Computed values

According to GGA-PBEsol, the Zr-Al compound ZrAl$_{7}$ (No. 225) has a lowest zone-centre optic mode frequency (negative when imaginary) of 87.50 cm-1, an e-ph coupling constant of 0.623 and an electron mean free path λ (300 K) of 6.520 nm.